Computed values

Task: estimate the DFT-r2SCAN result for Sᵢ in Fe₇Mn₂ (space group P-3m1).
Answer: binding energy of a single interstitial S atom -0.64 eV, effective volume of one added sulfur atom 13.9 Å3 and difference in total cell magnetic moment (with minus without one interstitial S atom) -1.13 Bohr magnetons

Task: estimate the DFT-r2SCAN result for Sᵢ in Ni₃Si₂ (space group Cmcm) (remark: with the framework broken).
Answer: binding energy of a single interstitial S atom -2.23 eV

Q: What does DFT-r2SCAN give for Sᵢ in Cu₄Pd₁₅Sc (space group P4/mmm)?
A: The binding energy of a single interstitial S atom is -0.49 eV, the effective volume of one added sulfur atom is 19.8 Å3 and the difference in total cell magnetic moment (with minus without one interstitial S atom) is 0.00 Bohr magnetons.

Task: estimate the DFT-r2SCAN result for Sᵢ in PbZr₃O (space group Cmcm) (remark: with one O atom pushed out of its site, with the framework broken).
Answer: binding energy of a single interstitial S atom 1.58 eV

Task: estimate the DFT-r2SCAN result for interstitial S in MnFe6Co5 (space group Cmmm).
Answer: binding energy of a single interstitial S atom -2.56 eV, effective volume of one added sulfur atom 16.5 Å3 and difference in total cell magnetic moment (with minus without one interstitial S atom) -1.39 Bohr magnetons

Task: estimate the DFT-r2SCAN result for Sᵢ in Ni₅Si₃ (space group P6₃/mcm).
Answer: binding energy of a single interstitial S atom -1.35 eV, effective volume of one added sulfur atom 14.3 Å3 and difference in total cell magnetic moment (with minus without one interstitial S atom) 0.00 Bohr magnetons

Q: What does DFT-r2SCAN give for Sᵢ in Zr₃Sc₂N₄ (space group P-3m1) (remark: with one N atom pushed out of its site, with the framework broken)?
A: The binding energy of a single interstitial S atom is 2.77 eV.

Q: What does r2SCAN+rVV10 give for interstitial S in CdZn3Te4 (space group P-43m)?
A: The binding energy of a single interstitial S atom is -1.14 eV, the effective volume of one added sulfur atom is 22.7 Å3 and the difference in total cell magnetic moment (with minus without one interstitial S atom) is 0.00 Bohr magnetons.

Task: estimate the DFT-r2SCAN result for interstitial S in Pt2Te (space group P63/mmc) (remark: sensitive to the k-mesh, with the framework broken).
Answer: binding energy of a single interstitial S atom -0.82 eV

Q: What does DFT-r2SCAN give for interstitial S in Sc5Si3 (space group P63/mcm)?
A: The binding energy of a single interstitial S atom is 3.72 eV, the effective volume of one added sulfur atom is 10.0 Å3 and the difference in total cell magnetic moment (with minus without one interstitial S atom) is 0.00 Bohr magnetons.

Task: estimate the DFT-r2SCAN result for Sᵢ in Cu₃Ni₂La₃ (space group Cmcm).
Answer: binding energy of a single interstitial S atom 3.00 eV, effective volume of one added sulfur atom 15.9 Å3 and difference in total cell magnetic moment (with minus without one interstitial S atom) 0.00 Bohr magnetons

Task: estimate the DFT-r2SCAN result for Sᵢ in GaSi₃C₃N (space group Pm) (remark: with the framework broken).
Answer: binding energy of a single interstitial S atom -6.64 eV

Q: What does r2SCAN+rVV10 give for Sᵢ in BeHg₃Te₄ (space group P-43m)?
A: The binding energy of a single interstitial S atom is -0.48 eV, the effective volume of one added sulfur atom is 18.5 Å3 and the difference in total cell magnetic moment (with minus without one interstitial S atom) is 0.00 Bohr magnetons.

Task: estimate the DFT-r2SCAN result for Sᵢ in GdCaO₂ (space group R-3m) (remark: with one O atom pushed out of its site, with the framework broken).
Answer: binding energy of a single interstitial S atom 0.73 eV

Q: What does DFT-r2SCAN give for interstitial S in alpha-MgPd3 (space group I4/mmm)?
A: The binding energy of a single interstitial S atom is 0.22 eV, the effective volume of one added sulfur atom is 23.8 Å3 and the difference in total cell magnetic moment (with minus without one interstitial S atom) is 0.00 Bohr magnetons.

Task: estimate the DFT-r2SCAN result for interstitial S in Cu7Si (space group Fm-3m) (remark: sensitive to the k-mesh, with the framework broken).
Answer: binding energy of a single interstitial S atom -2.38 eV

Q: What does DFT-r2SCAN give for Sᵢ in Ti₅Ge₄ (space group Pnma)?
A: The binding energy of a single interstitial S atom is -0.89 eV, the effective volume of one added sulfur atom is 18.0 Å3 and the difference in total cell magnetic moment (with minus without one interstitial S atom) is 0.00 Bohr magnetons.

Q: What does DFT-r2SCAN give for interstitial S in theta-CuAl2 (space group I4/mcm)?
A: The binding energy of a single interstitial S atom is -0.14 eV, the effective volume of one added sulfur atom is 24.3 Å3 and the difference in total cell magnetic moment (with minus without one interstitial S atom) is 0.00 Bohr magnetons.

Task: estimate the DFT-r2SCAN result for Sᵢ in Ba₄CN₄ (space group Pnma) (remark: with one N atom pushed out of its site).
Answer: binding energy of a single interstitial S atom 1.98 eV and effective volume of one added sulfur atom 54.4 Å3

Task: estimate the DFT-r2SCAN result for Sᵢ in TaHfC (space group Pnma).
Answer: binding energy of a single interstitial S atom 0.71 eV, effective volume of one added sulfur atom 12.5 Å3 and difference in total cell magnetic moment (with minus without one interstitial S atom) 0.00 Bohr magnetons

Q: What does DFT-r2SCAN give for Sᵢ in Al₂Nb₃C (space group P4₁32) (remark: with one C atom pushed out of its site)?
A: The binding energy of a single interstitial S atom is -3.18 eV and the effective volume of one added sulfur atom is 18.1 Å3.

Q: What does DFT-r2SCAN give for Sᵢ in Cu₄Si (space group I4/m) (remark: with the framework broken)?
A: The binding energy of a single interstitial S atom is -2.41 eV.